Calculated properties

Compound; System; Functional; Remark; Result
near-interfacial V_O defect with one F atom added, a-ZrO2 on a-Al2O3; within non-crystalline Al2O3, 0.1 Å from interface no. 1; HSE; "one site in one model; the defect moves or rebonds away from this site; includes a wider rearrangement of the stack; not checked against measurements"; fluorine binding energy (positive when bound, relative to the free atom) for a charge-conserving reaction at q = +1 5.59 eV
O vacancy with added F near the interface of SiO2 on the polar faces of 4H-SiC; 2.6 Å into a-SiO2 from interface 1, SiO2/4H-SiC(0001) (Si face); HISS; "one site in one model; not checked against measurements"; "E_bind relative to an isolated F atom (Fermi energy at the 4H-SiC VBM, positive for exothermic binding) 5.13 eV; energy cost of removing the bound F as a free atom with EF at mid-gap of 4H-SiC 5.23 eV"
C_O + F near the interface of amorphous SiO2 on amorphous InGaZnO4; within non-crystalline InGaZnO4, 1.7 Å from interface no. 1; HSE; "one site in one model; includes a wider rearrangement of the stack; not checked against measurements"; "fluorine binding energy (positive when bound, relative to the free atom) for a charge-conserving reaction at q = +2 2.13 eV; fluorine binding energy (positive when bound, relative to the free atom) for a charge-conserving reaction at q = +1 3.33 eV"
•N≡Ga3 dangling bond with an added F, near the interface of SiO2 on polar-face Al0.25Ga0.75N; N-face Al0.25Ga0.75N(000-1)/SiO2, interface no. 2, 1.1 Å on the Al0.25Ga0.75N side; HSE; "one site in one model; the defect moves or rebonds away from this site; the site was built around H, so may be tight; a lower structure may be missing; the passivant also bonds to other atoms; not checked against measurements"; fluorine binding energy (positive when bound, relative to the free atom) for a charge-conserving reaction at q = +1 -0.53 eV
O vacancy with added F near the interface of orthorhombic HfO2(100) on amorphous SiO2; at a depth of 0.3 Å in orthorhombic HfO2, measured from interface 1; HISS; "one site in one model; includes a wider rearrangement of the stack; not checked against measurements"; fluorine binding energy (positive when bound, relative to the free atom) for a charge-conserving reaction at q = +1 7.20 eV
a Ge dangling bond (backed by three O) with added F near the interface of GeO2 on Ge(001); 3.6 Å into the amorphous GeO2 from interface 2; HSE; "one site in one model; the site was built around H, so may be tight; a lower structure may be missing; not checked against measurements"; "BE relative to gas-phase atomic F (EF − EV = 0 in Ge, positive = favorable binding) 5.10 eV; fluorine binding energy referenced to the free atom for a Fermi level at the germanium conduction band edge (positive when bound) 5.08 eV"
•N≡Ga3 dangling bond with an added F, near the interface of SiO2 on polar-face GaN; N-face GaN(000-1)/SiO2, interface no. 2, 1.0 Å on the GaN side; HSE; "one site in one model; the site was built around H, so may be tight; a lower structure may be missing; the passivant doesn't stay bonded at the defect; the defect moves or rebonds away from this site; not checked against measurements"; "fluorine binding energy (positive when bound, relative to the free atom) for a charge-conserving reaction at q = -1 1.82 eV; E_bind(F) (isolated-atom reference, exothermic positive, EF = E_CBM of GaN) 2.81 eV"
nitrogen dangling bond with three Ga neighbours plus an added F atom, near the interface of a HfO2 on GaN(0001) stack; N-face GaN(000-1)/HfO2, interface no. 2, 1.2 Å on the GaN side; HSE; "one site in one model; the site was built around H, so may be tight; a lower structure may be missing; the passivant doesn't stay bonded at the defect; the defect moves or rebonds away from this site; not checked against measurements"; fluorine binding energy (positive when bound, relative to the free atom) for a charge-conserving reaction at q = -1 2.60 eV
near-interfacial V_O defect with one F atom added, a-La2O3 on a-HfO2; within non-crystalline HfO2, 0.5 Å from interface no. 1; HSE; "one site in one model; not checked against measurements"; "fluorine binding energy (positive when bound, relative to the free atom) for a charge-conserving reaction at q = +1 6.75 eV; energy required to remove the F atom to a free atom, with the Fermi level at the CBM of amorphous La2O3 4.90 eV"
a Si dangling bond (backed by two Si and one O) with added F near the interface of Al-doped HfO2/SiO2 on Si(001); 0.5 Å into the Si from interface 4, the lower (001) face of Si against SiO2; HISS; "one site in one model; the site was built around H, so may be tight; a lower structure may be missing; not checked against measurements"; "fluorine binding energy (positive when bound, relative to the free atom) for a charge-conserving reaction at q = 0 6.35 eV; BE relative to gas-phase atomic F (EF − EV = 0 in Si, positive = favorable binding) 5.96 eV; energy gained on binding a free fluorine atom when the Fermi level lies at silicon mid-gap 6.35 eV; fluorine binding energy referenced to the free atom for a Fermi level at the silicon conduction band edge (positive when bound) 6.35 eV"
an O vacancy with added F near the interface of amorphous Al2O3 on monolayer WSe2; 1.7 Å into the amorphous Al2O3 from interface 1; HSE06+D3(BJ); "one site in one model; a lower structure may be missing; not checked against measurements"; binding energy (positive if bound) relative to a free F atom, Fermi level at the VBM of monolayer WSe2 6.59 eV
F-decorated V_O near the interface between Al2O3 and GaN(0001); 1.1 Å inside the a-Al2O3 layer, measured from interface 1 with the Ga-face (0001) of GaN; HISS; "one site in one model; its depth differs with its charge; not checked against measurements"; E_bind(F) (isolated-atom reference, exothermic positive, EF = E_CBM of GaN) 5.85 eV
an O vacancy with added F near the interface of Al2O3 on Ga-terminated GaAs(001); 0.1 Å into the amorphous Al2O3 from interface 1, the upper cation-terminated (001) face of GaAs against Al2O3; HISS; "one site in one model; not checked against measurements"; fluorine binding energy (positive when bound, relative to the free atom) for a charge-conserving reaction at q = -1 6.38 eV
V_O+F near the SiO2/Si0.75Ge0.25(001) interface, with the Si0.75Ge0.25 strained to Si; within non-crystalline SiO2, 0.4 Å from interface no. 1; HSE; "one site in one model; its depth differs with its charge; not checked against measurements"; "fluorine binding energy (positive when bound, relative to the free atom) for a charge-conserving reaction at q = 0 3.95 eV; E_bind(F) (isolated-atom reference, exothermic positive, EF = E_CBM of Si0.75Ge0.25) 3.95 eV"
C_O + F near the interface of amorphous HfO2 on amorphous InGaZnO4; within non-crystalline InGaZnO4, 6.1 Å from interface no. 1; HSE; "one site in one model; includes a wider rearrangement of the stack; an unsure charge correction; not checked against measurements"; "fluorine binding energy (positive when bound, relative to the free atom) for a charge-conserving reaction at q = +4 1.25 eV; dissociation energy for release of a free F atom, EF = E_VBM of a-InGaZnO4 1.68 eV; binding energy with respect to atomic F (positive = exothermic binding) at EF = EV + Eg/2 of amorphous InGaZnO4 3.00 eV; energy required to remove the F atom to a free atom, with the Fermi level at the CBM of amorphous InGaZnO4 4.31 eV"
an N dangling bond (backed by two Si) with added F near the interface of Si3N4 on the polar faces of GaN; 5.4 Å into the amorphous Si3N4 from interface 1, the Ga face, (0001), of GaN against Si3N4; HSE; "one site in one model; the site was built around H, so may be tight; a lower structure may be missing; the passivant doesn't stay bonded at the defect; the defect moves or rebonds away from this site; not checked against measurements"; "fluorine binding energy (positive when bound, relative to the free atom) for a charge-conserving reaction at q = -1 3.05 eV; F removal energy referenced to the free atom at EF = (Ec + Ev)/2 of GaN (positive if bound) 2.86 eV; E_bind(F) (isolated-atom reference, exothermic positive, EF = E_CBM of GaN) 3.61 eV"